Computed values

GAM predicts that Mn substituting for V in V3Co in Pm-3n (1 in 24) (remark: doubtful: it includes the strain energy of another functional's geometry) has a substitution energy E_sub of 0.37 eV. r2SCAN+D3(BJ) predicts that Zn-site Mg in Cd₂ZnSSe₂ in Cmc2₁ (1 in 6) (remark: doubtful: it includes the strain energy of another functional's geometry) has a substitution energy E_sub of -1.32 eV. HSE06 hybrid DFT predicts that the (001) surface of CaLaSi2 in Cmcm (13.1 Å film) (remark: doubtful: it includes the strain energy of another functional's geometry) has a specific surface energy of 0.97 J/m^2. N12 gives the (001) surface plane of LiBeN in P2₁/c (11.8 Å film) a computed minimum direct band gap of 1.844 eV.